Simulation summary

| Compound | Symmetry | Method | Total magnetic moment per atom [μB per atom] |
|---|---|---|---|
| N₂PtS₂Sr₃ | P1, #1 | r2SCAN meta-GGA | 0.00 |
| LuYMn4 | I-4m2 | GGA-PBEsol | 0.00 |